HLE16 predicts that a (11-20)-oriented RbGeSbBr6 surface (P312) (3.6-Å-thick slab) has an ionization energy of 7.8 eV.
rev-vdW-DF2 gives a nanosheet of SnSSe (P63mc) (layer count 1) (remark: doubtful) an ionization energy of 6.5 eV.
hybrid DFT (HSE06) gives a (11-20)-oriented BaCo2F6 surface (P-31m) (8.0-Å-thick slab) an ionization energy of 7.0 eV.
DFT (r2SCAN) gives a (100)-oriented BeZn3Te4 surface (I-42m) (6.0-Å-thick slab) an ionization energy of 5.4 eV.
HISS+SOC predicts that the (010) surface of Sr2YTaO6 (P21/c) (11.7 Å film) has an ionization energy of 7.1 eV.
revTPSS gives a (11-20)-oriented B8 MgTe surface (10.5-Å-thick slab) an ionization energy of 5.4 eV.
PBEsol+D3(BJ) predicts that the (11-20) surface of MgBeSe2 (P3m1) (7.8 Å film) has an ionization energy of 6.0 eV.
MS-PBEl gives a (100)-oriented anti-Ruddlesden-Popper Na4OI2 surface (11.6-Å-thick slab) an ionization energy of 4.3 eV.